Computed values

B2GP-PLYP-D3(BJ)//ωB97X-D3(BJ) gives gaseous V(SH)4⁻ (triplet, anion of: tetrakis(sulfanyl)vanadium) (remark: the singlet is spin-contaminated, so the true gap is probably about twice this) a relative electronic energy of the singlet (triplet = 0) of 0.57 eV. HSE06 ΔSCF on r²SCAN+rVV10 geometries predicts that a C atom (bonded to H, C and S; one of 2 alike) of gaseous thiophene (one molecule in free space) has a binding energy Eb of the carbon 1s level with respect to the vacuum level on a scale anchored to one measured peak of 290.78 eV and a C 1s binding energy shift relative to C bonded to 4 H in gas-phase CH4 of -0.06 eV. HSE06 on r²SCAN geometries predicts that an O atom (bonded to 4 In at 2.09 to 2.29 Å) in amorphous In2O3 (defect-free, quenched sample 4) (remark: such values missed their lab check; a learned potential made the glass) has a NQCC C_Q for ¹⁷O of 1.62 MHz. r²SCAN gives a Zn atom (bonded to 5 O; 3.88 Å from the defect) at an O vacancy (charge +2; the missing O was bonded to 1 In, 1 Ga and 2 Zn; nearest metals Zn at 2.3 Å, Zn at 2.3 Å, Ga at 2.9 Å, Ga at 3.2 Å and In at 3.7 Å) in amorphous multicomponent oxide with In, Ga and Zn cations in a mole ratio of 4:2:3 (remark: not checked against measurements; a learned potential made the glass; includes a lasting rearrangement of the glass; without the cell's charged background, about 0.2 eV higher per unit of positive charge; with the core hole its sign may differ) a Zn 1s BE shift (initial state only) vs. mean Zn BE of the defect-free film of -0.06 eV and a Zn 1s binding energy shift in the initial-state approximation, relative to the same atom without the defect of -0.16 eV. r²SCAN predicts that Mo at the Ru(0001)/TiN(111) coincidence interface with N-terminated TiN (solute at an Ru site, 0.8 Å from the interface plane, 1.01 nm² of interface per solute atom, matching 16:13 surface unit cells, rotated 13.9°, TiN at 0.3% and 0.3% strain) (remark: not checked against measurements; an idealized interface, with no sites tried inside the TiN) has an energy change on moving the solute from a substitutional site in bulk Ru to the segregation site of -1.00 eV. scalar-relativistic LDA gives an isolated neutral Si–Sn atom pair (lowest unrestricted SCF solution located) (remark: the basis may hold a barely bound electron too tightly; unlike r2SCAN's) a net number of unpaired spins at a separation of 0.45 Å of 0.00. LAK on r²SCAN geometries predicts that an O atom (bonded to 2 In and 2 Zn; 3.16 Å from the defect) at interstitial H (charge -1; as a hydroxyl; nearest metals Zn at 2.5 Å, In at 2.6 Å, In at 2.7 Å, Zn at 2.8 Å and In at 2.8 Å) in amorphous In-Zn-O with In:Zn = 1:1 (remark: such values missed their lab check; a learned potential made the glass; it may ionize in a larger cell; metals trap two of the electrons, and in HSE06 such forms are almost never as stable as charge +1; includes a lasting rearrangement of the glass) has a NQCC C_Q for ¹⁷O of 2.27 MHz. HSE06 (relaxed in HSE06) predicts that interstitial oxygen in amorphous indium zinc oxide (In:Zn = 1:2) (at a site where it rests at charge 0 as a peroxide ion, with O bonded to Zn at 1.94 Å, In at 2.29 Å, In at 2.55 Å, and O bonded to Zn at 1.99 Å, In at 2.18 Å) (remark: a learned potential made the glass; not checked against measurements, and a related check on crystals missed; one site in one model) has a (0/−1) CTL below the CBM of 0.90 eV, a (−1/−2) CTL below the CBM of 1.41 eV, a (0/−2) CTL above the VBM of 1.11 eV, a (0/−1) CTL above the VBM of 1.36 eV and a (−1/−2) CTL above the VBM of 0.86 eV. r²SCAN+rVV10 on rescaled rev-vdW-DF2 geometries gives Al-terminated γ-TiAl(110) with one Ti atom replaced by F at a depth of 1.3 Å (indices with respect to the four-atom unit cell, F leaves the site during geometry optimization) (remark: the same calculation in rev-vdW-DF2 missed its lab check on pure metals; the slab may have a lower magnetic state; metastable, as a structure with a displaced host atom lies lower) an energy to replace one titanium atom with fluorine, referred to gaseous HF less half a molecule of H2 and to solid titanium of 0.33 eV and a segregation energy E_seg with respect to the same type of site at a depth of 4.2 Å (negative if this site is favoured) of -1.31 eV. rev-vdW-DF2//r²SCAN+rVV10 gives the removal of one surface atom as TaCl(g) on (100) face of cubic TaN carrying 2.6 adsorbed chlorine atoms per nm², with no adsorbates beforehand (0.77 nm^2 surface supercell) (remark: not checked against measurements; an upper bound; the starting surface has a lower form) a removal energy at the easiest site found, with any ligands taken from the surface of 8.67 eV. RPBE//r²SCAN+rVV10 gives MoF6 adsorbed on bare TiN(100) (1.16 nm² cell) (remark: not checked against measurements; a structure isn't fully relaxed) an adsorption energy for molecular (undissociated) adsorption, negative if favourable of -2.50 eV. vdW-DF2 gives HBr adsorbed on bare RuAl(110) (coverage 1.00 per nm², intact) (remark: at best metastable, as a reacted form is lower in r2SCAN+rVV10) a minimum Br-Ru distance between adsorbate Br and surface Ru of 2.95 Å. r²SCAN predicts that an In atom (neighbours O at 2.13, 2.14, 2.14, 2.15, 2.39 and 2.57 Å; nearest metal Ga at 3.00 Å; 4.71 Å from the defect) at an O vacancy (charge +1; the missing O was bonded to 1 Ga and 2 Zn; nearest metals Ga at 1.6 Å, Zn at 2.0 Å, Zn at 2.4 Å, Ga at 2.7 Å and Ga at 2.7 Å) in a-InGaZnO4 (cooling rate 270 K/ps) (remark: a learned potential made the glass; this form is never the stable one in HSE06) has a spin-up minus spin-down s-electron count in the atomic PAW sphere of 0.002 electrons, an α minus β p-electron population in the atom's PAW sphere of 0.001 electrons and a net spin of d character in the atom's projector augmented-wave sphere of 0.000 electrons. LDA gives wurtzite GaN co-doped with Zn (12.5% of cation sites) and W (4.17% of cation sites) (σ = 0, monodomain, single SQS configuration, Ga40Zn6W2N48) (remark: not checked against measurements) an elastic stiffness constant C11 of 333 GPa, an elastic stiffness constant C12 of 135 GPa, an elastic stiffness constant C13 of 102 GPa, an elastic stiffness constant C33 of 352 GPa and an elastic stiffness constant C44 of 84 GPa. r²SCAN+rVV10 gives trimethylchlorosilane adsorbed on clean GaAs(110) (associative (non-dissociative) adsorption at 0.74 nm⁻²) (remark: this method missed its lab check) an E_slab+ads − E_slab − E_ads,free of -0.61 eV. r²SCAN+rVV10 gives an unsupported (001) nanosheet comprising 12 cationic layers of orthorhombic Pca21-ZrO2 (polarization along c, per 27 Å² cell: 2 H2O on each side, 1 H⁺ removed from the positive side and added to the negative side) (remark: not checked against measurements) a mean cation–anion bond length in cation layer 7 (numbered from the positively polarized face) of 2.149 Å, a mean cation–anion bond length in cation layer 8 (numbered from the positively polarized face) of 2.148 Å, a mean cation–anion bond length in cation layer 9 (numbered from the positively polarized face) of 2.148 Å, a mean cation–anion bond length in cation layer 10 (numbered from the positively polarized face) of 2.148 Å, a mean cation–anion bond length in cation layer 11 (numbered from the positively polarized face) of 2.148 Å and a mean cation–anion bond length in cation layer 12 (numbered from the positively polarized face) of 2.147 Å.